First-principles data

crystal	system	method	remark	calculated doping-induced band gap change between the host-like band edges [eV]
ZnO (space group P63mc) with 1.39% As occupancy of the Zn sites (5.9×10²⁰ As atoms per cm³)	periodic array of neutral dopants, at the undoped r2SCAN lattice, site symmetry m, no spin-orbit coupling	TASK on r2SCAN geometries	the same calculation in HSE06 missed its lab check; another form is close in energy, and other methods may prefer it	0.078